Simulation summary

| crystal | space group | system | functional | result |
|---|---|---|---|---|
| BaPbCl4 | P4/mmm | (101) surface, 16.3 Å film | v2-sregTM | E_vac − E_CBM 3.7 eV |
| tetragonal zircon BiVO4 | I41/amd | (100) surface, 7.3 Å film | SG4 | calculated E_g 3.2 eV |